| Crystal | System | Functional | Remark | Transition-state energy relative to that on the clean surface, both referenced to the gas phase [eV] |
|---|---|---|---|---|
| reaction Co(tmeda)Cl2* → Co(tmeda)Cl* + Cl* on Co/Si-terminated CoSi(100) precovered with 14.1 Si per nm² | 1.56 nm² cell, tmeda: tetramethylethylenediamine | RPBE//rev-vdW-DF2 | the surface itself rearranges; the clean surface was searched harder than the layer; it binds differently on the clean surface; the top lies below the separated reactants or products | 0.87 |
| the reaction CH3CHCH2* → CH2CHCH2* + H* on Ir(211) precovered with 7.3 CO per nm² | 1.09 nm² cell | RPBE//rev-vdW-DF2 | the layer has a lower arrangement that the search missed; the barrier may be too high, as the path starts above the reactants' lowest state; the layer rearranges into a higher form than its reference, and a lower one may exist | 1.37 |
| the reaction AlH3(N(CH3)3)* → AlH3* + N(CH3)3* on Ru(0001) precovered with 1.3 hfac per nm² | 1.59 nm² cell, hfac: hexafluoroacetylacetonate | RPBE//rev-vdW-DF2 | the clean surface's value is doubtful; the clean surface's cell may differ in width | 0.44 |
| CH3CH2I(a) → CH3CHI(a) + H(a) on the Rh(111) surface with a preadsorbed fluorine density of 9.9 atoms/nm² | supercell area of 1.01 nm² | optB88-vdW//rev-vdW-DF2 | the same calculation in rev-vdW-DF2 missed its lab check on clean surfaces' barriers; the clean surface's value is doubtful | 0.05 |
| reaction TiCpCl3* → Ti(cyclo[CCHCHCHCH])Cl3* + H* on Al-terminated Al3Ti(110) precovered with 8.6 Cl per nm² | supercell area of 1.4 nm² | optB88-vdW//rev-vdW-DF2 | the same calculation in rev-vdW-DF2 missed its lab check on clean surfaces' barriers; the surface itself rearranges; the layer rearranges into a higher form than its reference, and a lower one may exist; may include a further rebuilding of the surface; the layer is metastable; it binds differently on the clean surface | 1.33 |
| the reaction MoCp(CO)2(NO)* → Mo(CO)2(NO)* + (Cp)* on Mo(321) precovered with 10.8 H per nm² | 1.67 nm² cell | RPBE//rev-vdW-DF2 | the barrier may be far too high, as the path may not begin at the reactant's lowest pose; only an estimate, as no saddle converged; the clean surface's value is doubtful | 3.11 |
| elementary step AlI3* → AlI2* + I* on Al3Sc(111) (Al/Sc termination, Br precoverage 7.7 nm⁻²) | supercell area of 1.16 nm² | rev-vdW-DF2 | this method missed its lab check on clean surfaces' barriers; it binds differently on the clean surface | 3.18 |
| reaction SiCl* → Cl* + Si* on Si-terminated NiSi2(111) precovered with 15.6 Si per nm² | supercell area of 1.15 nm² | RPBE//rev-vdW-DF2 | the barrier may be too high, as the path starts above the reactants' lowest state | 0.92 |
| reaction Co(acac)2* → Co(CH3C(O)CHC(CH2)O)(acac)* + H* on Si-terminated CoSi2(111) precovered with 5.4 Cl per nm² | 1.49 nm² cell, acac: acetylacetonate | optB88-vdW//rev-vdW-DF2 | the same calculation in rev-vdW-DF2 missed its lab check on clean surfaces' barriers; it binds differently on the clean surface | -0.39 |
| H loss from Si3H8* to give SiH3SiH2SiH2* and H* on the Si-terminated (110) facet of Mo3Si already carrying 8.9 Cl adatoms per nm² | supercell area of 1.35 nm² | r²SCAN+rVV10//rev-vdW-DF2 | the same calculation in rev-vdW-DF2 missed its lab check on clean surfaces' barriers; the barrier may be too high, as the path starts above the reactants' lowest state; the saddle has no imaginary mode on a rigid slab; the layer rearranges into a higher form than its reference, and a lower one may exist; the barrier may be too low, as DFT didn't follow the whole path; it binds differently on the clean surface | 3.26 |
| hydrogen transfer to the surface (SiH3N(CH3)2* → SiH2N(CH3)2* + H*) on Si-terminated C54-TiSi2(111) with an initial Cl adatom density of 10.3 nm⁻² | supercell area of 1.36 nm² | rev-vdW-DF2 | this method missed its lab check on clean surfaces' barriers; the layer has a lower arrangement that the search missed; the surface itself rearranges; counts from the reactant's rearranged layer; the top may be too high, as its layer is in a higher form than the reactant's; may include a further rebuilding of the surface; it binds differently on the clean surface | 1.95 |
| RuCl4* + H* → RuCl3* + HCl* on Al-terminated RuAl(100) with a H precoverage of 16.7 per nm² | supercell area of 1.07 nm² | optB88-vdW//rev-vdW-DF2 | the same calculation in rev-vdW-DF2 missed its lab check on clean surfaces' barriers; the barrier may be too high, as the path starts above the reactants' lowest state; the layer rearranges into a higher form than its reference, and a lower one may exist; only an estimate, as no saddle converged; the clean surface's value is doubtful; further bonds break past the saddle | 1.19 |
| Al(CH3)3(ads) → Al(CH3)2(ads) + CH3(ads) on iPr-dad-precovered Al/Ni-terminated NiAl(110) (1.2 iPr-dad per nm²) | 1.64 nm² cell, iPr-dad: 1,4-diisopropyl-1,4-diazabutadiene | rev-vdW-DF2 | this method missed its lab check on clean surfaces' barriers; the clean surface's cell may differ in width | -0.05 |
| elementary step SiH3N(CH3)2* → SiH2N(CH3)2* + H* on NiSi(111) (Ni/Si termination, Cl precoverage 6.9 nm⁻²) | supercell area of 1.16 nm² | RPBE//rev-vdW-DF2 | the surface itself rearranges; the layer rearranges into a higher form than its reference, and a lower one may exist; the clean surface's value is doubtful; it binds differently on the clean surface | 1.64 |
| chlorine transfer to the surface (SiCl4* → SiCl3* + Cl*) on tetragonal WSi2(112) with Si termination and an initial Si adatom density of 14.5 nm⁻² | supercell area of 1.24 nm² | optB88-vdW//rev-vdW-DF2 | the same calculation in rev-vdW-DF2 missed its lab check on clean surfaces' barriers; the search may have missed a lower arrangement of the layer; the saddle is mainly another motion than the bond's breaking; the clean surface's value is doubtful; it binds differently on the clean surface | 0.00 |